Computed values

Formula  Space group  Method  Electron λ_mfp(300 K) [nm]
MgCoSi  P4/nmm  phonons alone in PBEsol, at 300 K  10.4